Ba2Sc2O5 [Pbam, orthorhombic], Cl interstitial (Cl_i) / r2SCAN (remark: with one O atom pushed out of its site) / volume occupied by a single inserted Cl atom: 25.8 Å^3
AsTeS2 [P1, triclinic] / vdW-DF-cx / formation enthalpy: -0.01 eV per atom
Mn2VAl [Fm-3m, cubic] / r2SCAN / average formation energy E_f for a vacancy set: 1.96 eV
Gd2Al3 [Fdd2, orthorhombic] / r2SCAN / compression modulus: 70 GPa